CrSi2 (I4/mmm)
functional: DFT-PBEsol
lattice constant a: 3.053 angstrom
c-axis lattice parameter: 7.477 angstrom